Calculated properties

At the r²SCAN level, migration of the Ag interstitial in monoclinic hafnia (path: the lowest for long-range travel, charge +1) (remark: a rival form or path lies close; it may have changed its form; not checked against measurements) shows a migration barrier at +2% biaxial strain in the (001) plane of 2.299 eV.
At the GGA-PBEsol level, Ni-vacancy-assisted migration of Ni-site Ru in MnP-type nickel monosilicide (space group Pnma, orthorhombic) (path: the lowest for long-range travel along one line) (remark: a rival form or path lies close; it may have changed its form; not checked against measurements) shows a migration barrier at +2% biaxial strain in the (001) plane of 2.759 eV.